DFT results

Formula & Case & Method & Remark & Shortest Co–Si bond length [Å] & Distance from Co to its farthest bonded Si neighbor [Å] & d(Co–Si_ads) [Å] \\
\hline
clean Si-Co-Si trilayer-terminated CoSi$_2$(111) & surface Co atom (bonded to 7 Si, and to Si of the adsorbate; 0.5 Å below the adsorbate-free surface's top heavy atom) beside reacted SiH2(NEt2)2 (split into C8H21N2Si (on Co and Si) and H (on Co)), at a coverage of 0.91/nm² & r2SCAN+rVV10 & other products may be lower & 2.28 & 2.39 & 2.17 \\